Computed values

| Formula | Space group | Functional | Result | expt. |
|---|---|---|---|---|
| LaTe3 | Cmcm | r²SCAN+rVV10 | calculated density 6.67 g/cm³; decomposition energy (negative if stable) -13 meV/atom; crystal binding energy relative to isolated atoms 4.16 eV atom⁻¹; total density of states (TDOS) at EF 0.20 per eV per atom | density 6.88 g/cm³ (orthorhombic (pseudotetragonal)) |
| Ni8GaB15O32 | P1 | r²SCAN+U | net magnetization 0.00 μ_B/atom | - |